r2SCAN predicts that trigonal Ni₄Cu₅Ru₃ (P3m1) has a mass per unit volume of 9.901 g/cm3, an avg. NN distance rNN of 2.485 Å, a unit cell dimension a of 4.077 Å, a length of lattice vector c of 9.971 Å and a mean Ru-site bond distance (CN = 8) of 2.495 Å.
r2SCAN predicts that monoclinic Au₄In₃Sb (P2/c) has a mass per unit volume of 11.76 g/cm3, an avg. NN distance rNN of 2.801 Å, a unit cell dimension a of 6.783 Å, a unit-cell edge length b of 8.617 Å, a length of lattice vector c of 6.734 Å and a β (conventional cell) of 115.9 °.